DFT results

With r2SCAN+D3(BJ)-ATM, we obtain for the (11-20) surface of SnZrBr6 (R-3) (13.6 Å film) (remark: doubtful: the cells may differ in a second way, such as a distortion that only some of them made, so their differences needn't come from the stated change) a γ<sub>surf</sub> of 0.19 J/m2.
Calculations on a two-dimensional crystal of VSb<sub>3</sub>Se<sub>8</sub> (R-3m, rhombohedral) (2 layers) with r2SCAN+D3(BJ) yield a cleavage energy E<sub>cl</sub> of 0.34 J/m2.
Calculations on the (11-20) surface of HfZr2N (R-3m) (4.8 Å film) with HLE17 yield a work function φ of 3.36 eV.
With MACE-MPA-0 (machine-learned potential), we obtain for a neutral vacant Pt site (VPt) (site 2 of 4) in Pt<sub>7</sub>ScCa<sub>2</sub>P<sub>3</sub> (I-4m2, tetragonal) (26-atom cell, from the pure elements) a ΔE<sub>f</sub> of 1.62 eV.
With HSE, we obtain for the (001) MoLuO<sub>4</sub>Cl surface (P-1, triclinic) (13.0 Å film) a valence band maximum below the vacuum level of 8.97 eV.
With SG4, we obtain for Ti<sub>3</sub>Te (Pm-3n, cubic) a density of states within about 0.4 eV of the Fermi energy of 1.344 states/eV per atom.
With HSE, we obtain for a neutral vacant Cd site (VCd) (next to 2 S and 2 Te) in ordered CdS<sub>0.25</sub>Te<sub>0.75</sub> (P-4m2, tetragonal) (32-atom cell, from the pure elements) (remark: doubtful: it includes the strain energy of another functional's geometry) a ΔE<sub>f</sub> of 3.80 eV.
Calculations on SnAl<sub>2</sub>Co<sub>8</sub>Mn<sub>4</sub>Si (C2/m, monoclinic) with GGA-PBEsol yield a bulk modulus K of 216 GPa.
With r2SCAN+D3(BJ)+SOC, we obtain for the (11-20) AgPdZr surface (P6<sub>3</sub>/mmc, hexagonal) (4.7 Å film) a work function φ of 4.22 eV.
Calculations on the (110) Tl<sub>2</sub>GeF<sub>6</sub> surface (Fm-3m, cubic) (12.0 Å film) with HSEsol yield a theoretical minimum vertical band gap of 5.985 eV.
Calculations on Fe at the Ge position (FeGe) in Ti<sub>5</sub>Ge<sub>3</sub> (P6<sub>3</sub>/mcm, hexagonal) (1 in 12) with PET-OMat-S (machine-learned potential) yield a substitution energy E<sub>sub</sub> of 1.84 eV.
With r2SCAN+D4, we obtain for the (11-20) surface of Li2MgZnN2 (R3m) (3.5 Å film) a γ<sub>surf</sub> of 1.19 J/m2.
With HSE, we obtain for a neutral Se-on-Sn antisite defect (SeSn) (site 2 of 2) in Sn<sub>2</sub>Pb<sub>4</sub>Se<sub>5</sub>Te (P3m1, trigonal) (36-atom cell, from the pure elements) (remark: doubtful: it includes the strain energy of another functional's geometry) a ΔE<sub>f</sub> of 1.71 eV.
With SCAN+rVV10, we obtain for Sn<sub>3</sub>Sc<sub>4</sub>Mg<sub>2</sub>Si (Amm2, orthorhombic) a theoretical energy band gap of 0.00 eV.
Calculations on the (100) surface of Co3Ni2O8 (C2/m) (8.9 Å film) with r²SCAN yield an avg. NN distance r<sub>NN</sub> of 1.828 Å, a film thickness (nucleus to nucleus) of 7.553 Å and a minimum distance between any two atoms of 1.796 Å.
Calculations on a neutral vanadium-on-Ta antisite defect in Ta<sub>2</sub>NbV<sub>2</sub>C<sub>5</sub> (R-3m, rhombohedral) (40-atom cell, from the pure elements) with GGA-PBEsol yield a ΔE<sub>f</sub> of 0.36 eV.